First-principles data

Cd2Hg2Zn2Se3S3 (space group Pc) (2 + 2 superlattice) was studied in Stillinger-Weber (force field), where its incompressibility equals 65 GPa.
Within PET-OMat-S (machine-learned potential), Ga3AlP2As2 (space group Cm) is found to have an E_form of -0.41 eV per atom.
calcite-type aluminum orthoborate was studied in GW (G₀W₀@PBE), where its theoretical bandgap energy equals 8.54 eV.
Within HSE06@PBE, a sheet of WS2 (two layers, turned 180°, S over S) is found to have a theoretical bandgap energy of 2.20 eV.
Within PBE+D3(BJ), a 2D slab of gallium(II) sulfide (two layers, parallel, S over Ga) is found to have an IP of 5.99 eV.
Within PBEsol, a sheet of CdSiSeTe2 is found to have a theoretical bandgap energy of 0.00 eV.
Within LAK, a sheet of WSeTe (two layers, turned 180°, Se over a hollow) (remark: doubtful) is found to have an E_vac − E_CBM of 2.93 eV.
Within PBE+D3(BJ), a 2D slab of ordered In0.5Ga0.5Se (remark: doubtful) is found to have an IP of 6.04 eV.
AgYTe2 (space group I-42d) was studied in LDA, where its E_form equals -0.66 eV per atom.
Within PBE+D3, a 2D slab of SnZnSe2 is found to have a theoretical E_g^dir of 1.317 eV.
NaAgCl2 (space group P4/mmm) (1 + 1 superlattice) was studied in r2SCAN, where its direction-averaged hole mass m_h (harmonic mean) equals 0.710 m₀.
Within PBE+D3(BJ), MoVS2TeSe (space group P3m1) (1 + 1 superlattice) is found to have a D(E) averaged from about 0.4 eV below to about 0.4 eV above E_F of 0.352 states/eV per atom, a degree of spin polarisation around E_F of -25.57 % and a maximum local spin moment of 0.643 Bohr magnetons.